DFT results

Within r2SCAN+D4, tetragonal Au3AsSe4 (102) (I-42m, No. 121) is found to have a surface energy γ of 0.1 J/m2.
orthorhombic Cs2BaTiSe5 (100) (P2_12_12_1, No. 19) was studied in r2SCAN+rVV10, where its surface energy γ equals 0.3 J/m2.
Within DFT-r2SCAN, orthorhombic YCrRu (010) (Imma, No. 74) is found to have a surface energy γ of 1.7 J/m2.
The (105) surface of SrAu2S2 (I41/amd) was studied in DFT-r2SCAN (remark: perhaps lowered by a distortion), where its surface energy γ equals 0.5 J/m2.
Within DFT-r2SCAN, trigonal Os2TaAl (0001) (P-3m1, No. 164) is found to have a surface energy γ of 3.1 J/m2.
cubic Cr3GaC (310) (Pm-3m, No. 221) was studied in DFT-r2SCAN, where its surface energy γ equals 1.9 J/m2.
triclinic AlSi5B23 (1-10) (P1, No. 1) was studied in r2SCAN+rVV10 (remark: may be polar), where its surface energy γ equals 2.0 J/m2.
The (0001) surface of NaMn3AlO8 (R-3m) was studied in DFT-r2SCAN, where its surface energy γ equals 0.3 J/m2.
Within DFT-r2SCAN, the (106) surface of ErCrCoSi2 (P4/mmm) is found to have a surface energy γ of 1.7 J/m2.
Within DFT-r2SCAN, the (101) surface of Mn2FeIr (P4/mmm) is found to have a surface energy γ of 2.4 J/m2.
Within DFT-r2SCAN, cubic Co3Rh (110) (Fm-3m, No. 225) is found to have a surface energy γ of 2.3 J/m2.
The (110) surface of Y4MgFe (F-43m) was studied in DFT-r2SCAN, where its surface energy γ equals 1.1 J/m2.
monoclinic Ta11Te4 (001) (P2/m, No. 10) was studied in DFT-r2SCAN, where its surface energy γ equals 0.0 J/m2.
Within DFT-r2SCAN, orthorhombic PrH3 (011) (Pnnm, No. 58) is found to have a surface energy γ of 0.6 J/m2.
Within DFT-r2SCAN, orthorhombic Cs4Bi3O2F15 (110) (Pmm2, No. 25) is found to have a surface energy γ of 0.0 J/m2.
The (110) surface of Ba2ThGeO6 (Fm-3m) was studied in DFT-r2SCAN, where its surface energy γ equals 1.1 J/m2.
The (110) surface of Heusler Rh2MnGe (Fm-3m) was studied in DFT-r2SCAN, where its surface energy γ equals 1.5 J/m2.
monoclinic B2N2Se (001) (P2, No. 3) was studied in DFT-r2SCAN, where its surface energy γ equals 0.0 J/m2.
The (10-17) surface of Mg2HfZrO6 (R3) was studied in DFT-r2SCAN, where its surface energy γ equals 1.2 J/m2.
The (110) surface of CaMgCu4 (F-43m) was studied in DFT-r2SCAN, where its surface energy γ equals 1.2 J/m2.
hexagonal MnPdGa (10-13) (P6_3/mmc, No. 194) was studied in DFT-r2SCAN, where its surface energy γ equals 1.3 J/m2.
Within DFT-r2SCAN, the (310) surface of Ti2NbTc (Fm-3m) (remark: perhaps lowered by a distortion) is found to have a surface energy γ of 2.1 J/m2.
Within DFT-r2SCAN, tetragonal MgSiSb2 (102) (I-42d, No. 122) is found to have a surface energy γ of 0.6 J/m2.
Within DFT-r2SCAN, monoclinic K8Ag2MoS8 (100) (P2/c, No. 13) is found to have a surface energy γ of 0.1 J/m2.
Within DFT-r2SCAN, triclinic TiTaS6 (101) (P-1, No. 2) is found to have a surface energy γ of 0.2 J/m2.
tetragonal Co5Si3 (112) (I4/mcm, No. 140) was studied in DFT-r2SCAN, where its surface energy γ equals 1.8 J/m2.
Within DFT-r2SCAN, tetragonal Mn4Ni2Cu2N (101) (I4/mmm, No. 139) (remark: perhaps lowered by a distortion) is found to have a surface energy γ of 1.7 J/m2.
Within DFT-r2SCAN, hexagonal Mg19P2N10Te (10-11) (P6_3/mmc, No. 194) (remark: may be polar) is found to have a surface energy γ of 1.3 J/m2.
tetragonal Fe13Co2Rh5 (001) (I4/mmm, No. 139) was studied in DFT-r2SCAN, where its surface energy γ equals 2.7 J/m2.
Within r2SCAN+rVV10, trigonal InGeTe3 (10-13) (P-31m, No. 162) is found to have a surface energy γ of 0.2 J/m2.
hexagonal Hf3IrC2 (10-11) (P6_3/mmc, No. 194) was studied in DFT-r2SCAN, where its surface energy γ equals 2.1 J/m2.
trigonal V5CrGa3N3 (01-11) (P3m1, No. 156) was studied in DFT-r2SCAN, where its surface energy γ equals 1.5 J/m2.